When amorphous SiO2 bearing 4.1 Si-CH3 per nm², with adsorbed C2H4 (molecularly adsorbed at 0.69 per nm²) is calculated with RPBE-D3//r2SCAN+rVV10 (remark: not checked against measurements; one small patch, and a learned potential made the glass; at best metastable, as a reacted form is lower in r2SCAN+rVV10), the ΔE_ads (negative means binding) is -0.35 eV. When GeH4 on OH/H-terminated Si(100)-(2×1), one of each per dimer, with the OH groups all on one side of the dimer row (molecularly adsorbed at 0.85 per nm²) is calculated with r2SCAN+rVV10 (remark: not checked against measurements), the ΔE_ads (negative means binding) is -0.25 eV. We ran r2SCAN+rVV10 on H2S adsorbed on the amorphous Al2O3 surface carrying 7.2 OH per square nanometre (molecularly adsorbed at 0.90 per nm²) (remark: not checked against measurements; one small patch, and a learned potential made the glass; the surface is metastable, as it has a lower form) and found that its ΔE_ads (negative means binding) is -0.62 eV. We ran RPA+rSE@PBEsol//r2SCAN+rVV10 on AlCl3 bound to hydroxylated monoclinic HfO2(-111), areal OH densities: terminal 2.3/nm², bridging 2.3/nm² (molecularly adsorbed at 0.76 per nm²) (remark: not checked against measurements; counts from the monomer, though the vapour can be largely dimers) and found that its ΔE_ads (negative means binding) is -3.18 eV.